At the PET-OMat-S (machine-learned potential) level, Pd7Ta [#225] shows a formation enthalpy of -0.27 eV per atom.
According to r2SCAN meta-GGA, AsBaNa [#189] has a formation enthalpy of -1.08 eV per atom.
At the DFT (PBEsol) level, Al2NiRu4Ta [#166] shows a formation enthalpy of -0.45 eV per atom.
At the rSCAN level, C2GaNb4P [#187] (remark: doubtful: it includes the strain energy of another functional's geometry) shows a formation enthalpy of -0.81 eV per atom.
At the DFT (PBEsol) level, BBi2Ni6 [#225] shows a formation enthalpy of 0.02 eV per atom.
According to r²SCAN+rVV10, Fe3Rh5 [#123] (remark: doubtful: it includes the strain energy of another functional's geometry) has a formation enthalpy of -0.01 eV per atom.
According to r²SCAN+rVV10, NbNi4 [R-3m] (remark: doubtful: it includes the strain energy of another functional's geometry) has a formation enthalpy of 0.17 eV per atom.
According to vdW-DF-cx, Nb3Mn5Co3Al [P3m1] (remark: doubtful: it includes the strain energy of another functional's geometry) has a formation enthalpy of -0.26 eV per atom.